Computed values

Calculations on gaseous AcOnBu⁻ (doublet, in loosely held pieces, anion of: butyl acetate) with ωB97X-D3(BJ) (remark: the ion is at best metastable) yield a q_Hirshfeld per O atom of -0.41 e and a Hirshfeld spin on each O of 0.00. Calculations on gaseous hfac⁻ (singlet, anion of: the neutral radical of the hexafluoroacetylacetonato ligand) with ωB97X-D3(BJ) yield a q_Hirshfeld per O atom of -0.32 e, a least positive Hirshfeld partial charge on a single carbon atom bearing no hydrogen of 0.03 e, a maximum Hirshfeld charge on a single C atom with no attached H of 0.19 e, a stockholder (Hirshfeld) charge on the CH group of -0.20 e and a q_Hirshfeld per F atom of -0.10 e.